Computed values

Task: estimate the r2SCAN+rVV10 result for IrWGe₃ (No. 116).
Answer: volume 16.2 Å³ per atom

Q: What does r2SCAN+U give for GaVO₄ (gallium vanadate) (No. 63) (remark: without LO-TO splitting)?
A: The highest-frequency Γ mode without LO–TO splitting is 962 cm⁻¹.

Q: What does r2SCAN with the gap of HSE06, with independent particles give for NbTiBaNaO₆ (No. 160)?
A: The largest principal refractive index at 450 nm is 2.32.

Q: What does r2SCAN meta-GGA give for the W₃Ta₂Si₁₀ (241̄) surface (No. 12)?
A: The γ_surf is 2.24 J/m2.

Q: What does r2SCAN meta-GGA give for ZrScN₂ (No. 123)?
A: The ρ is 5.82 g/cm³, the signed distance to the hull of all other phases (positive above) is 22 meV atom⁻¹, the cohesive energy (E_coh) is 6.91 eV per atom and the density of states at the Fermi energy is 0.21 per eV per atom.

Q: What does r2SCAN meta-GGA give for Ta₂ZrMg₅N₈ (No. 2)?
A: The net magnetic moment μ is 0.00 μB/atom.

Q: What does HSE06 hybrid DFT give for V₂AgKTe₂O₁₂ (No. 8)?
A: The phonon thermal conductivity along a at 300 K from the BTE with HSE06 force constants is 1.28 W m-1 K-1, the κL along b at 300 K (BTE, HSE06) is 2.03 W m-1 K-1, the lattice thermal cond. κ_latt ∥ c (T = 300 K, HSE06, Boltzmann eq.) is 1.41 W m-1 K-1, the HSE06 BTE mean free path Λ50 at 50% thermal conductivity accumulation at 300 K is 2.9 nm, the orientation-averaged phonon thermal conductivity at 300 K excluding phonon-isotope scattering (BTE with the HSE06 hybrid functional) is 1.58 W m-1 K-1 and the 4-phonon scattering normalised by total scattering for heat-transporting modes at 300 K (phonon Boltzmann equation, HSE06 hybrid DFT) is 25.8 %.

Q: What does r2SCAN meta-GGA give for K2HgSn (Cmcm)?
A: The shear modulus of elasticity is 8 GPa and the tensile modulus is 21 GPa.

Q: What does DFT (PBEsol) give for NiTiSb₂ (No. 164)?
A: The shear modulus of elasticity is 54 GPa and the tensile modulus is 140 GPa.

Q: What does r2SCAN meta-GGA give for Nb₈Ta₄ZrHf₂ (No. 87)?
A: The ρ is 11.26 g/cm³, the signed distance to the hull of all other phases (positive above) is 48 meV atom⁻¹, the cohesive energy (E_coh) is 6.72 eV per atom and the density of states at the Fermi energy is 1.35 per eV per atom.

Task: estimate the r2SCAN meta-GGA result for Sr₂CsI₅ (No. 63) (temperature: 300).
Answer: c-axis κ_lat at 300 K from first-principles Boltzmann transport (r²SCAN) 0.31 W m-1 K-1

Task: estimate the r2SCAN meta-GGA result for Ni₄Co₃Fe (No. 38).
Answer: formation enthalpy -0.06 eV per atom

Task: estimate the r2SCANh result for LiN3 (C2/m).
Answer: volume 10.7 Å³ per atom

Task: estimate the HSE06+D3 result for SOF₂ (thionyl fluoride) (No. 14).
Answer: formation enthalpy -1.59 eV per atom

Task: estimate the HSE06 hybrid DFT result for Sn₃PdO₈ (No. 65).
Answer: net magnetic moment μ 0.00 μB/atom

Task: estimate the r2SCAN meta-GGA result for PrCu2Ga3 (P6/mmm) (remark: 4f moments left out).
Answer: net magnetic moment μ 0.00 μB/atom

Task: estimate the HSE06 hybrid DFT result for VCu₂LiS₄ (No. 111).
Answer: calculated smallest direct band-gap energy Eg,dir 2.11 eV

Task: estimate the r2SCAN meta-GGA result for BaGa₂O₄ (barium gallate) (No. 4).
Answer: net magnetic moment μ 0.00 μB/atom

Q: What does r2SCAN+U give for Cu3NiO4 (C2/m)?
A: The net magnetic moment μ is 0.00 μB/atom.

Task: estimate the Meep, on r2SCAN with the gap of HSE06 result for Nb₈Ga₇InBa₁₆O₄₈ (No. 225).
Answer: WGP ER (λ = 193 nm) 46.2 dB and wire-grid polarizer transmittance at 193 nm 27 %

Task: estimate the r2SCAN+rVV10 result for a (110) slab of TlF (thallium fluoride) (No. 225) (remark: perhaps lowered by a distortion).
Answer: γ_surf 0.21 J/m2

Task: estimate the r2SCAN meta-GGA result for Zn₃MgS₄ (No. 215) (temperature: 300).
Answer: LTC in the direction of easiest heat flow at 300 K from the phonon Boltzmann equation at the r2SCAN level 18.67 W m-1 K-1, isotopically pure average lattice thermal conductivity at 300 K (r2SCAN, BTE) 19.37 W m-1 K-1, fractional four-phonon contribution to the inverse lifetime of heat-carrying phonons at 300 K from Boltzmann transport theory at the r2SCAN level 11.2 %, r2SCAN BTE mean free path Λ50 at 50% thermal conductivity accumulation at 300 K 266.6 nm, lattice contribution to the thermal conductivity along a at 300 K (Boltzmann transport, r2SCAN functional) 18.67 W m-1 K-1 and BTE-calculated b-direction phonon thermal conductivity κph at 300 K in r2SCAN 18.67 W m-1 K-1

Task: estimate the r2SCAN meta-GGA result for G-neodymium disilicate.
Answer: bulk modulus B 93 GPa

Q: What does r2SCAN+rVV10 give for Ga₃AsS₃ (No. 31)?
A: The LTC in the direction of easiest heat flow at 300 K from the phonon Boltzmann equation at the r2SCAN level is 18.27 W m-1 K-1.